orthorhombic dinickel germanide, slab: large
functional: r2SCAN
remark: −1.67 eV on another face
r²SCAN adsorption energy of S: -1.18 eV